According to HSE03, the (110) Zr₂NbBi surface (No. 123) (film 12.9 angstroms in thickness) (remark: doubtful: it includes the strain energy of another functional's geometry) has a surface energy of 1.3 J/m2.